Computed values

r2SCAN gives the (20-1) facet of Cu3PSe3S (Cm) (remark: may be polar) a surface energy per unit area of 0.37 J m⁻².

r²SCAN+D4 predicts that Y2GeBr2 (R-3m) has a formation energy per atom of -1.70 eV/atom.

HSE06 predicts that Ca4SbBr5 (Cmmm) has a calculated E_g of 2.46 eV.

DD-r²SCANH with spin-orbit coupling predicts that strontium diazide (Sr(N3)2) (Fddd) has a calculated E_g of 6.69 eV.

r²SCAN+rVV10 gives orthorhombic LaScO3 (Pnma) a formation energy per atom of -3.91 eV/atom.

HSE06 gives Zn2MgTe3 (Cmc21) a calculated minimum direct energy gap of 2.68 eV.

r2SCAN gives Ti3Fe (Immm) a G of 66 GPa and a modulus of elasticity in tension of 168 GPa.

DD-RSH-CAM with spin-orbit coupling gives Cs2Te3 (Cmc21) a calculated excess of the smallest direct bandgap over the fundamental bandgap at the DD-RSH-CAM level of 0.00 eV.

r2SCAN predicts that PdSrTeO6 (P312) has a B_0 of 105 GPa.

r2SCAN predicts that rock-salt SnAs (Fm-3m) has an Allen-Dynes logarithmic average frequency ω_ln calculated with the r2SCAN functional of 13.6 meV, a London magnetic penetration depth of the defect-free crystal from r2SCAN of 28 nm, a ξ_0 (clean limit, r2SCAN) of 833 nm, a Fermi-surface variation of the superconducting energy gap Δ calculated with r2SCAN of 27 % and a λ⟨ω²⟩ (r2SCAN) of 115 meV².

r²SCAN, with independent particles gives Sc6As5Te (C2/m) an imaginary refractive index k of the film at 365 nm of 2.09 and a refractive index n of the film at 365 nm of 2.97.

r²SCAN+rVV10 predicts that GdHI2 (P63/mmc) has an E_exf of 13.9 meV Å⁻².